Simulation summary

Within rev-vdW-DF2, the band of the in-plane vibration of H bonded to three Ir (the 3rd highest in wavenumber of 3 such; one mode per cell) at the reacting site after the step SiH3* → SiH2* + H* (earlier: SiH4 dissociates at its bond to H) on bare Ir(111) (1.0 nm² cell) (remark: such values missed their lab check in r2SCAN+rVV10; one H had left the Si atom beforehand, which the equation doesn't show; the product may have lower forms) is found to have a harmonic frequency of 341 cm⁻¹.
Within rev-vdW-DF2, the band of the rock of CH3 bonded to Ga (mixed with the motion of the slab's own bonds; 4 modes per cell) at the reacting site after the step O-SiMe3* + GaMe3 → O-GaMe2* + SiMe4 (earlier: SiMe3(NMe2) binds at O-H and loses NMe2 as HNMe2) on Q³ α-cristobalite SiO2(101) surface (4.9 SiOH nm⁻²) (1.6 nm² surface cell) (remark: such values missed their lab check in r2SCAN+rVV10; the product may have lower forms; less sure, as it couples to atoms that were held) is found to have an intensity-weighted harmonic frequency ΣI_iω_i/ΣI_i of 722 cm⁻¹.
Within PBEsol at r2SCAN's lattice, a nitrogen–vacancy defect pair (N_O–V_O) in sapphire (alumina) (charge 0, C1 symmetry, local vibrational mode: the only one) (remark: its lab check passed, but had no case like this) is found to have a harmonic vibrational frequency of 912 cm⁻¹.
Within PBEsol at r2SCAN's lattice, a silicon–yttrium defect pair (Si_Ge–Y_Ge) in α-quartz germanium dioxide (charge -1, C1 symmetry, local vibrational mode: the 2nd highest of 7, in a phonon gap) (remark: its lab check passed, but had no case like this; the structure may be metastable in r2SCAN) is found to have a harmonic vibrational frequency of 667 cm⁻¹.
Within r2SCAN+rVV10, the band of the bend of OH bonded to two Zn (mixed with the bend of OH bonded to Ga and In; the lower in wavenumber of 2 such; one mode per cell) at the reacting site after the step O-H* + O-WF5* → (O)2WF4* + HF (earlier: WF6 binds at O-H and loses F as HF) on amorphous InGaZnO4 with 6.9 OH/nm² (1.2 nm² surface cell) (remark: such values missed their lab check in r2SCAN+rVV10; one small patch, and a learned potential made the glass; the product may have lower forms) is found to have a harmonic frequency of 706 cm⁻¹ and a harmonic freq. (deuterated, H → D) of 502 cm⁻¹.
The band of the torsion of CH3 bonded to N (mixed with the skeletal bend at Si bonded to two C, N and O; rock of CH3 bonded to Si; the highest in wavenumber of 3 such; one mode per cell) at the reacting site after the step SiMe2(NMe2)2 → SiMe2(NMe2)* + NMe2* on clean monoclinic HfO2(-111) surface (1.3 nm² surface cell) was studied in rev-vdW-DF2 (remark: such values missed their lab check in r2SCAN+rVV10; the product may have lower forms), where its harmonic frequency equals 379 cm⁻¹.
Within r2SCAN+rVV10, the band of the Si-H stretch of SiH bonded to three Si (mixed with the Ge-H stretch of GeH3 bonded to Si; 3 modes per cell) at the reacting site after the step Ge2H6(g) → GeH3* + GeH3* (at two bonded surface atoms (bare Si and bare Ge)) on Si(110) with adsorbed H covering the rest of the surface (1.3 nm² surface cell) (remark: the product may have lower forms) is found to have an intensity-weighted harmonic frequency ΣI_iω_i/ΣI_i of 2155 cm⁻¹, a Morse estimate of the anharmonic vibrational wave number of 2077 cm⁻¹ and a harmonic freq. (deuterated, H → D) of 1543 cm⁻¹.
The band of the antisymmetric deformation of CH3 bonded to Ga and Mo (the higher in wavenumber of 2 such; one mode per cell) at the reacting site after the step GaMe3 → GaMe2* + Me* on bare (110)-oriented Mo (1.1 nm² surface cell) was studied in rev-vdW-DF2 (remark: such values missed their lab check in r2SCAN+rVV10; the product may have lower forms), where its harmonic frequency equals 1375 cm⁻¹.
Within r2SCAN+rVV10, the band of the symmetric C-H stretch of CH2 bonded to C and N (the lower in wavenumber of 2 such; one mode per cell) at the reacting site after the step Hf(NEtMe)4 → Hf(NEtMe)3* + NEtMe* on bare Ge(100), with buckled dimers (p(2×2)) (1.3 nm² cell) (remark: the product may have lower forms) is found to have a harmonic frequency of 2928 cm⁻¹, a Morse estimate of the anharmonic vibrational wave number of 2791 cm⁻¹ and a harmonic freq. (deuterated, H → D) of 2130 cm⁻¹.
The band of the Si-N stretch of NH bonded to Hf and Si (one mode per cell) at the reacting site after the step N-H* + Hf(MeCp)2Me(OMe) → N-Hf(MeCp)2(OMe)* + CH4 on β-Si3N4(0001) with 6.0 NH2 and 6.0 NH per nm² (1.5 nm² cell) was studied in r2SCAN+rVV10 (remark: such values missed their lab check in r2SCAN+rVV10; the product may have lower forms), where its harmonic frequency equals 881 cm⁻¹.
Within r²SCAN, a selenium–hydrogen defect pair (Se_P–H_i) in zinc-blende indium phosphide (#216) (charge 0, C3v symmetry, further mode above the host's phonon bands: the highest of 3, largest on a P with 4 In and 1 H as neighbours) is found to have a harmonic vibrational frequency of 354 cm⁻¹.
A carbon–gallium defect pair (C_O–Ga_In) in bixbyite indium oxide (charge +4, C1 symmetry, local vibrational mode: the 3rd highest of 3 found about its light atoms, mainly a stretch of Ga-C) was studied in r²SCAN (remark: its lab check passed, but had no case like this; the defect has a further local mode, which wasn't calculated), where its harmonic vibrational frequency equals 805 cm⁻¹ and its harmonic frequency with ¹³C substituted for ¹²C at the defect C atom equals 796 cm⁻¹.